| Formula | System | Method | Remark | Result |
|---|---|---|---|---|
| bare Cu(111) | reaction Ru(tmm)(CO)3 → Ru(CO)3* + tmm* (Ru(tmm)(CO)3 = tricarbonyl(trimethylenemethane)ruthenium) at a full inhibitor layer of 1,3-diisopropylimidazol-2-ylidene (bound by IiPr → IiPr*; 1.3 per nm²), 1.48 nm² cell, gas at 10 Pa | transition-state theory on optB88-vdW//r²SCAN+rVV10 | not checked against measurements; from a constrained structure, not a true saddle; the top may be a constrained point on the way into the layer; with estimated vibrations | Arrhenius activation energy of the surface reaction starting from the adsorbed state at 250 °C 1.51 eV; log10 of the rate constant from the adsorbed state in s⁻¹ at 250 °C -2.5; log10 of the reverse rate constant in s⁻¹ at 250 °C 0.9; log10 of the reactive sticking coefficient at 250 °C -15.8 |
| SiO2(101) (α-cristobalite, 4.9 Si-H/nm²) | reaction Si-H* + RuCp2 → Si-Ru(C5H5)* + CpH (RuCp2 = bis(cyclopentadienyl)ruthenium), 1.63 nm² cell, gas at 10 Pa | transition-state theory on rev-vdW-DF2//r²SCAN+rVV10 | this method missed its lab check on sticking probabilities | Arrhenius activation energy of the surface reaction starting from the adsorbed state at 250 °C 2.28 eV; log10 of the rate constant from the adsorbed state in s⁻¹ at 250 °C -8.5; log10 of the reverse rate constant in s⁻¹ at 250 °C 11.7; log10 of the reactive sticking coefficient at 250 °C -22.3 |
| pristine W(110) | reaction [C4H9S]* + Hf(MeCp)2Me2 → Me* + [C4H9S]Hf(MeCp)2Me (Hf(MeCp)2Me2 = dimethylbis(methylcyclopentadienyl)hafnium) at a full inhibitor layer of butanethiol (bound by BuSH → C4H9S* + ½ H2; 6.1 per nm²), 1.48 nm² cell, gas at 10 Pa | transition-state theory on rev-vdW-DF2//r²SCAN+rVV10 | not checked against measurements; a structure isn't fully relaxed; an inhibitor lifts off the surface, over an unknown barrier; from a constrained structure, not a true saddle; with estimated vibrations | Arrhenius activation energy of the surface reaction starting from the adsorbed state at 250 °C 4.82 eV; log10 of the rate constant from the adsorbed state in s⁻¹ at 250 °C -35.2; log10 of the reactive sticking coefficient at 250 °C -50.4 |
| bare Ru(0001) | reaction Cu(hfac)2 → C10HCuF12O4* + H* (by C-H scission; Cu(hfac)2 = bis(hexafluoroacetylacetonato)copper), 1.57 nm² cell, gas at 10 Pa | transition-state theory on rev-vdW-DF2//r²SCAN+rVV10 | this method missed its lab check on sticking probabilities; crowded by its periodic images; the adsorbed molecule has a nearly broken bond | Arrhenius activation energy of the surface reaction starting from the adsorbed state at 250 °C 1.29 eV; log10 of the rate constant from the adsorbed state in s⁻¹ at 250 °C 1.0 |
| amorphous HfO2 surface with an OH density of 6.7 nm⁻² | reaction O-H* + Mo(NtBu)2(NMe2)2 → O-Mo(NtBu)2(NMe2)* + HNMe2 (Mo(NtBu)2(NMe2)2 = bis(tert-butylimido)bis(dimethylamido)molybdenum), 2.39 nm² cell, gas at 10 Pa | transition-state theory on HSE06-D3(BJ)//r²SCAN+rVV10 | r2SCAN+rVV10 missed its lab check on sticking probabilities; one patch of a glass that a learned potential made | Arrhenius activation energy of the surface reaction starting from the adsorbed state at 250 °C 0.19 eV; log10 of the rate constant from the adsorbed state in s⁻¹ at 250 °C 11.5; log10 of the reverse rate constant in s⁻¹ at 250 °C 6.2; log10 of the reactive sticking coefficient at 250 °C 0.0 |
| pristine Pt(111) | reaction C6H15O3Si* + H2 → Si(nPr)(OMe)3 + H* at a full inhibitor layer of trimethoxy(propyl)silane (bound by Si(nPr)(OMe)3 → SiC6H15O3* + ½ H2; 1.8 per nm²), 1.67 nm² cell, gas at 10 Pa | transition-state theory on r²SCAN+rVV10 | this method missed its lab check on layers' densities and losses; the saddle may be that of another motion | Arrhenius activation energy of the surface reaction starting from the adsorbed state at 250 °C 0.19 eV; log10 of the prefactor of the reaction from the adsorbed state in s⁻¹ at 250 °C 11.7; log10 of the rate constant from the adsorbed state in s⁻¹ at 250 °C 9.9; log10 of the reverse rate constant in s⁻¹ at 250 °C 3.5; log10 of the reactive sticking coefficient at 250 °C -3.5 |
| TiN(100) (clean surface) | reaction Co(iPr-amd)2 → C16H33CoN4* + H* (by C-H scission, with the H going to the surface's N; Co(iPr-amd)2 = bis(N,N'-diisopropylacetamidinato)cobalt), 1.78 nm² cell, gas at 10 Pa | transition-state theory on optB88-vdW//r²SCAN+rVV10 | r2SCAN+rVV10 missed its lab check on sticking probabilities; the adsorbed molecule has a nearly broken bond | Arrhenius activation energy of the surface reaction starting from the adsorbed state at 250 °C 1.09 eV; log10 of the rate constant from the adsorbed state in s⁻¹ at 250 °C 1.0; lg(rf / s⁻¹) per site, reverse reaction excluded, T = 250 °C 0.7 |
| amorphous WO3 with 4.1 × 10¹⁴ OH/cm² (model of W native oxide) | reaction O-H* + Si(nPr)(OMe)3 → O-Si(nPr)(OMe)2* + MeOH (Si(nPr)(OMe)3 = trimethoxy(propyl)silane), 1.46 nm² cell, gas at 10 Pa | transition-state theory on optB88-vdW//r²SCAN+rVV10 | r2SCAN+rVV10 missed its lab check on sticking probabilities; a higher saddle may lie on the way; an approximate top, which may be no true saddle; one patch of a glass that a learned potential made; with estimated vibrations | Arrhenius activation energy of the surface reaction starting from the adsorbed state at 250 °C 0.78 eV; log10 of the rate constant from the adsorbed state in s⁻¹ at 250 °C 3.7; log10 of the reverse rate constant in s⁻¹ at 250 °C -0.1; log10 of the reactive sticking coefficient at 250 °C -3.6 |
| β-phase Si3N4(0001) covered by 6.0 OH and 6.0 NH per nm² | reaction O-H* + Ru(C6H6)(chd) → O-Ru(C6H6)(chd·H)* (Ru(C6H6)(chd) = (benzene)(1,3-cyclohexadiene)ruthenium), 1.50 nm² cell, gas at 10 Pa | transition-state theory on HSE06-D3(BJ)//r²SCAN+rVV10 | r2SCAN+rVV10 missed its lab check on sticking probabilities; a lower path may exist; the saddle may be that of another motion; the slab has a lower form | Arrhenius activation energy of the surface reaction starting from the adsorbed state at 250 °C 0.82 eV; log10 of the rate constant from the adsorbed state in s⁻¹ at 250 °C 4.6; log10 of the reverse rate constant in s⁻¹ at 250 °C 12.0; lg(rf / s⁻¹) per site, reverse reaction excluded, T = 250 °C -2.9 |
| Si(100)-(2×1), with one NH2 and one H on each dimer, and every NH2 on the same side of the row | reaction N-H* + RuCp2 → N-Ru(C5H5)* + CpH (RuCp2 = bis(cyclopentadienyl)ruthenium), 1.18 nm² cell, gas at 10 Pa | transition-state theory on ωB97M-V//r²SCAN+rVV10 | r2SCAN+rVV10 missed its lab check on sticking probabilities; a higher saddle may lie on the way; with estimated vibrations | Arrhenius activation energy of the surface reaction starting from the adsorbed state at 250 °C 2.69 eV; log10 of the rate constant from the adsorbed state in s⁻¹ at 250 °C -12.4; log10 of the reverse rate constant in s⁻¹ at 250 °C 7.1; log10 of the reactive sticking coefficient at 250 °C -22.8 |
| Mo(110), with half a layer of O in threefold hollows (2×1) | reaction MoO2Cl2 → MoOCl2* + O* at a full inhibitor layer of aniline (bound by aniline → C6H6N* + ½ H2; 3.9 per nm²), 1.82 nm² cell, gas at 10 Pa | transition-state theory on rev-vdW-DF2//r²SCAN+rVV10 | not checked against measurements; from a constrained structure, not a true saddle; the top may be a constrained point on the way into the layer; with estimated vibrations | Arrhenius activation energy of the surface reaction starting from the adsorbed state at 400 °C 1.16 eV; log10 of the rate constant from the adsorbed state in s⁻¹ at 400 °C 2.3; log10 of the reverse rate constant in s⁻¹ at 400 °C 7.2; lg(rf / s⁻¹) per site, reverse reaction excluded, T = 400 °C -7.7 |
| disordered RuO2 layer on Ru(0001), with 3.8 OH per nm² (a model of ruthenium's native oxide) | reaction O-H* + Zr(NMe2)4 → O-Zr(NMe2)3* + HNMe2 (Zr(NMe2)4 = tetrakis(dimethylamido)zirconium), 1.57 nm² cell, gas at 10 Pa | transition-state theory on optB88-vdW//r²SCAN+rVV10 | r2SCAN+rVV10 missed its lab check on sticking probabilities; includes a change of the surface's moments; includes a rearrangement of the surface; its electronic state is in doubt; one patch of a glass that a learned potential made | Arrhenius activation energy of the surface reaction starting from the adsorbed state at 250 °C 0.08 eV; log10 of the rate constant from the adsorbed state in s⁻¹ at 250 °C 12.1 |